We ran r2SCAN on r2SCAN+rVV10 geometries on a C atom (in C5H5; bonded to H and 2 C; one of 4 alike) of reacted MgCp2 (split into C5H5Mg (on O) and C5H5 (on Si)) on dried amorphous SiO2, with strained, exposed Si and 1.4 free OH per nm² (coverage 0.69 per nm²) (remark: one small patch, and a learned potential made the glass; the surface is metastable, as it has a lower form; other products may be lower) and found that its atoms-in-molecules (AIM) charge on C in the ground state is -0.17 e, its Bader charge of C with the core hole (hole charge included) is -1.21 e, its Bader electron gain ΔN of the adsorbate in response to core ionization (overestimates the transferred charge) is 0.12 and its peak-to-peak variation of the initial-state carbon 1s shift among like atoms is 0.20 eV.